DFT results

- reaction Mo(C6H6)2* + O* → Mo(cyclo[CCHCHCHCHCH])(C6H6)* + OH* on Mo(321) precovered with 10.8 O per nm², 1.67 nm² cell: r²SCAN+rVV10//rev-vdW-DF2 (remark: the same calculation in rev-vdW-DF2 missed its lab check on clean surfaces' barriers; includes a transfer of charge that depends on the cell, and is probably overstated; an adsorbed state may be short-lived; it may split as it lands; the barrier may be too high, as the path starts above the reactants' lowest state) ΔE‡ from the separately adsorbed reactants 2.30 eV
- reaction Ru(acac)2(CO)2* + O* → Ru(CH3C(O)CHC(CH2)O)(acac)(CO)2* + OH* on Ru(10-15), acac: acetylacetonate: optB88-vdW//rev-vdW-DF2 (remark: the same calculation in rev-vdW-DF2 missed its lab check; a lower path, on which other bonds change too, may exist; the barrier may be far too high, as the path may not begin at the reactant's lowest pose) ΔE‡ from the separately adsorbed reactants 1.64 eV
- step IrF₆* + B* → IrF₅* + BF* on Ir(211) with a preadsorbed B coverage of 3.7 nm⁻², 1.09 nm² cell: optB88-vdW//rev-vdW-DF2 (remark: the same calculation in rev-vdW-DF2 missed its lab check on clean surfaces' barriers; the barrier may be too high, as the path starts above the reactants' lowest state) ΔE‡ from the separately adsorbed reactants 0.54 eV
- the reaction WO2Cl2* + Si* → WO2Cl* + SiCl* on Si-terminated tetragonal WSi2(112) precovered with 14.5 Si per nm², 1.24 nm² cell: rev-vdW-DF2 (remark: this method missed its lab check on clean surfaces' barriers; the surface itself rearranges; the search may have missed a lower arrangement of the layer; only an estimate, as no saddle converged) ΔE‡ from the separately adsorbed reactants 0.77 eV, difference in gas-referenced transition-state energy between the covered and clean surfaces (covered − clean) 0.74 eV
- Zn(C₂H₅)₂* + WCl₅* → Zn(C₂H₅)₂Cl* + WCl₄* on W(110): rev-vdW-DF2 (remark: this method missed its lab check; only an estimate, as no saddle converged; the top lies below the separated reactants or products) ΔE‡ from the separately adsorbed reactants 0.53 eV
- reaction Zr(N(CH3)2)4* + H* → Zr(N(CH3)2)3* + HN(CH3)2* on Al-terminated D023-ZrAl3(110): optB88-vdW//rev-vdW-DF2 (remark: the same calculation in rev-vdW-DF2 missed its lab check) ΔE‡ from the separately adsorbed reactants 1.36 eV
- Hf(NH)F₂* + H* -> Hf(NH)F* + HF* on Hf/N-terminated HfN (100): rev-vdW-DF2 (remark: this method missed its lab check; freeing the products takes more than this barrier; a lower minimum lies just before the saddle; a reactant or product has no intact minimum) ΔE‡ from the separately adsorbed reactants 2.69 eV
- reaction Rh(acac)(cod)* + O* → Rh(cod)* + CH3C(O)2CHC(CH3)O* on Rh(100), acac: acetylacetonate, cod: 1,5-cyclooctadiene: r²SCAN+rVV10//rev-vdW-DF2 (remark: the same calculation in rev-vdW-DF2 missed its lab check; only an estimate, as no saddle converged) ΔE‡ from the separately adsorbed reactants 0.93 eV
- surface step AlH₃* + CuI* → AlH₃I* + Cu* on the Al/Cu-terminated (001) surface of η2-CuAl, indexed with b < c < a: RPBE//rev-vdW-DF2 ΔE‡ from the separately adsorbed reactants 0.88 eV
- TiI₄* + SiCl₃* → TiI₃* + SiCl₃I* on Si-terminated C49-phase TiSi₂(021), indexed in the a < c < b setting: r²SCAN+rVV10//rev-vdW-DF2 (remark: the same calculation in rev-vdW-DF2 missed its lab check; the surface itself rearranges; the barrier may be too low, as DFT didn't follow the whole path) ΔE‡ from the separately adsorbed reactants 1.66 eV
- reaction Cu(dmap)2* + H* → Cu(dmap)* + Hdmap* on Al-terminated θ-CuAl2(001), Hdmap: 1-dimethylamino-2-propanol, dmap: 1-dimethylamino-2-propoxide: RPBE//rev-vdW-DF2 (remark: a bond is so stretched that an adsorbate may be little more than its pieces) ΔE‡ from the separately adsorbed reactants 1.27 eV
- the reaction Sc(MeCp)3* + H* → Sc(MeCp)2* + MeCpH* on Al/Sc-terminated Al3Sc(111) precovered with 6.9 H per nm², 2.03 nm² cell, MeCpH: 1-methylcyclopentadiene: optB88-vdW//rev-vdW-DF2 (remark: the same calculation in rev-vdW-DF2 missed its lab check on clean surfaces' barriers; the surface itself rearranges; the layer rearranges into a higher form than its reference, and a lower one may exist; the search may have missed a lower arrangement of the layer; the path may rise further; the barrier may be too low, as DFT didn't follow the whole path; only an estimate, as no saddle converged) ΔE‡ from the separately adsorbed reactants 1.56 eV
- the reaction NiHCl* + H* → NiCl* + H2* on Ni(111): rev-vdW-DF2 (remark: this method missed its lab check) ΔE‡ from the separately adsorbed reactants 1.06 eV
- reaction H2* + Cl* → HCl* + H* on Si-terminated MnP-type RhSi(011) (axes b < a < c) precovered with 8.8 Cl per nm², 1.58 nm² cell: RPBE//rev-vdW-DF2 ΔE‡ from the separately adsorbed reactants 0.63 eV, transition-state energy relative to the separately adsorbed products 0.69 eV
- reaction Ni(iPr-amd)2* + H* → Ni(iPr-amd)* + HiPr-amd* on Ni/Si-terminated NiSi(111) precovered with 2.6 H per nm², 1.54 nm² cell, HiPr-amd: N,N'-diisopropylacetamidine, iPr-amd: N,N'-diisopropylacetamidinate: rev-vdW-DF2 (remark: this method missed its lab check on clean surfaces' barriers; the layer rearranges into a higher form than its reference, and a lower one may exist; a lower path may have been missed) ΔE‡ from the separately adsorbed reactants 0.65 eV
- reaction H2* + I* → HI* + H* on Si-terminated ZrSi2(021) (axes c < a < b): RPBE//rev-vdW-DF2 ΔE‡ from the separately adsorbed reactants 1.37 eV
- MoBr₄* + H* → MoBr₃* + HBr* on the Mo/N-terminated β-Mo₂N(001) surface: r²SCAN+rVV10//rev-vdW-DF2 (remark: the same calculation in rev-vdW-DF2 missed its lab check; may include the slab's own magnetism; the program warned about an electronic state; close to its periodic image, so may depend on the cell's size; a much lower path may exist; the path's real top is probably higher; probably too high; only an estimate, as no saddle converged; a reactant or product has no intact minimum) ΔE‡ from the separately adsorbed reactants 3.09 eV
- reaction Ni(CH2CHCH2)(Cp)* + H* → Ni(CH2CHCH2)* + CpH* on Ni-terminated δ-Ni2Si(100) (axes b < a < c) precovered with 7.6 H per nm², 1.05 nm² cell: r²SCAN+rVV10//rev-vdW-DF2 (remark: the same calculation in rev-vdW-DF2 missed its lab check on clean surfaces' barriers; the layer rearranges into a higher form than its reference, and a lower one may exist; an adsorbate's ring lies on the surface, and has nearly left its metal; the barrier may be too low, as DFT didn't follow the whole path; DFT didn't follow the whole path) ΔE‡ from the separately adsorbed reactants 0.50 eV
- step in which adsorbed MoOCl₄ and adsorbed SiCl₃ react to give adsorbed MoOCl₃ and adsorbed SiCl₄ on Si-terminated Mo₅Si₃(110): RPBE//rev-vdW-DF2 (remark: the barrier may be too low, as DFT didn't follow the whole path; a much lower path may exist) ΔE‡ from the separately adsorbed reactants 1.65 eV
- the reaction MoO2Br2* + H* → MoO2Br* + HBr* on Mo/Si-terminated tetragonal MoSi2(110): rev-vdW-DF2 (remark: this method missed its lab check; the saddle is mainly another motion than the bond's breaking) ΔE‡ from the separately adsorbed reactants 1.50 eV
- reaction IrCl3* + Si* → IrCl2* + SiCl* on Si-terminated IrSi(011) (axes b < a < c) precovered with 7.6 Si per nm², 1.57 nm² cell: r²SCAN+rVV10//rev-vdW-DF2 (remark: the same calculation in rev-vdW-DF2 missed its lab check on clean surfaces' barriers; an adsorbed state may be short-lived; it may split as it lands; the surface itself rearranges) ΔE‡ from the separately adsorbed reactants 1.01 eV
- hydrogen abstraction from N₂H₄* by acac*, yielding NH₂NH* and Hacac*, on Pt(111), Hacac: acetylacetone (enol), acac: acetylacetonate: rev-vdW-DF2 (remark: this method missed its lab check; a lower minimum lies just before the saddle) ΔE‡ from the separately adsorbed reactants 0.13 eV
- TaF₅* + Al* → TaF₄* + AlF* at the Al-terminated (110) facet of Al₃Ta with 17.2 Al per nm² already preadsorbed, 1.4 nm² cell: rev-vdW-DF2 (remark: this method missed its lab check on clean surfaces' barriers; the barrier may be too low, as DFT didn't follow the whole path; a lower minimum lies just before the saddle; DFT didn't follow the whole path) ΔE‡ from the separately adsorbed reactants 0.34 eV
- reaction Ti(CH3)Cl3* + H* → TiCl3* + CH4* on Al-terminated γ-TiAl(110) precovered with 8.8 H per nm², 1.37 nm² cell: r²SCAN+rVV10//rev-vdW-DF2 (remark: the same calculation in rev-vdW-DF2 missed its lab check on clean surfaces' barriers; the energy of spin polarization is rev-vdW-DF2's; the slab's lower magnetic state isn't used) ΔE‡ from the separately adsorbed reactants 0.89 eV